DFT results

Within r2SCAN+rVV10, initially bare anatase TiO2(101), after replacing 1.7 O per nm² by S (periodic surface cell, 1.16 nm² in area) is found to have a mean Bader charge (added S bonded to 2 Ti) of -0.85 e and a mean S-Ti bond length (added S bonded to 2 Ti) of 2.307 Å.
Cl/O/Mo(110) (7.2 Cl nm⁻² adsorbed after ½ ML O in threefold hollows with 2×1 order) (periodic surface cell, 1.12 nm² in area) was studied in r2SCAN+rVV10 (remark: a rebuilt layer, which a real surface needn't reach), where its mean Bader charge (added Cl bonded to 3 Mo) equals -0.50 e and its mean Cl-Mo bond length (added Cl bonded to 3 Mo) equals 2.562 Å.